Calculated properties

crystal, space group, functional, energy of formation [eV/atom]
PTaO₄, No. 65, PBE, -1.86
MoHfP₂, No. 164, SCAN, -0.86